First-principles data

FeC6N2H4Br2 [No. 26] by r²SCAN+rVV10 → theoretical density 2.48 g/cm³
K3Ni2SbO6 [C2/m] by r²SCAN+U shifted to the HSE06 gap → energy at which direct absorption first reaches 1 per micrometre 5.03 eV, computed absorption onset relative to the band gap 0.80 eV, energy at which direct absorption first reaches 10 per micrometre 5.22 eV, direct absorption coefficient at 589 nm 0.00 per μm, ideal PCE at 0.5 μm absorber thickness (direct transitions only) 0.0 %
Ta2Ag3Cs3S8 [No. 5] by r²SCAN+rVV10 → C11 17.6 GPa, C12 7.4 GPa, C13 10.6 GPa, C22 65.8 GPa, C23 13.4 GPa, C33 30.3 GPa
Zn6O11B3H [No. 161] by DFT (r2SCAN) → convex hull distance ΔE_hull 12 meV/atom, cohesion energy 4.85 eV/atom, theoretical density 3.98 g/cm³
Ca3Cu2In3 [C2/m] by DFT (r2SCAN) → formation enthalpy -0.39 eV/atom
C8H8O6Zn [No. 15] by r²SCAN+rVV10 shifted to the HSE06 gap → refractive index for 589 nm light polarised parallel to the b-axis 1.75, index of refraction at 47° to the a-axis for a wavelength of 589 nm 1.77, principal refractive index at 589 nm (axis inclined 34° to c) 1.88
Ti2Sc2Ge2C [No. 139] by DFT (r2SCAN) → site-averaged Ti spin moment (incl. induced contributions) 0.84 μB
ZnSr2GeN [No. 11] by DFT (r2SCAN) → mean atoms-in-molecules (AIM) basin volume for Sr 19.9 Å³, mean atoms-in-molecules (AIM) basin volume for Zn 19.6 Å³, mean atoms-in-molecules (AIM) basin volume for Ge 38.2 Å³, mean atoms-in-molecules (AIM) basin volume for N 18.8 Å³